Computed values

r²SCAN+rVV10 run on rhombohedral Sc₃O [R3̄c] (remark: doubtful: it includes the strain energy of another functional's geometry) finished: formation enthalpy = -1.63 eV atom⁻¹